compound & method & remark & log₁₀(k/s⁻¹) for through-sheet barrier crossing from the landing site at 25 °C & log₁₀(k/s⁻¹) for through-sheet barrier crossing from the landing site at 400 °C \\
\hline
one Cl atom on free-standing graphene with a divacancy whose 4 rim atoms are replaced by O & transition-state theory on RPBE-D3(0) on r2SCAN+rVV10 geometries & not checked against measurements; bonds of the sheet break open; the atom probably desorbs more easily than it passes; rough, by a factor of ten or more; no tunnelling & -26.7 & -5.1 \\